First-principles data

| Compound | Space group | Theory | Result |
|---|---|---|---|
| TiTa2W8 | C2/m | r2SCAN | volume 16.2 Å3/atom |
| TlInSnBr4 | Cmcm | r²SCAN+rVV10 | per-atom electron population of the occupied Sn(5s) states 1.9; tin 5s band centre (filled states only, valence band top at zero) -6.09 eV; per-atom electron population of the occupied Sn(5p) states 1.6; per-atom electron population of the occupied Br(4p) states 5.4; bromine 4p band centre (filled states only, valence band top at zero) -3.46 eV |